Calculated properties

## orthorhombic antipolar ZrO2 (space group No. 61, Pbca) containing aluminum on 12.5% and tungsten on 6.25% of its cation sites, stress-free, one quasi-random Zr26Al4W2O64 cell
r2SCAN+rVV10 results
CN_eff(Al): 5.4
d_mean(Al), bond length: 1.964 Å
CN_eff(Zr): 6.7
d_mean(Zr), bond length: 2.140 Å
CN_eff(W): 6.3
d_mean(W), bond length: 1.964 Å

## anatase TiO2, Sn dopant on a Ti site (SnTi), net spin 1 μB at charge +1 and 0 μB at charge 0
HSE06 results
remark: such values missed their lab check
effective phonon frequency ħΩ for charge state +1 in the +1/0 configuration coordinate diagram: 38 meV
ΔE_rel at q = 0, initial geometry q = +1: 1.33 eV
Huang–Rhys factor on the q = 0 potential energy surface, starting from the q = +1 structure: 28
effective phonon frequency ħΩ for charge state 0 in the +1/0 configuration coordinate diagram: 42 meV
luminescence band width at 0 K for capture of an electron by the defect with charge +1: 0.61 eV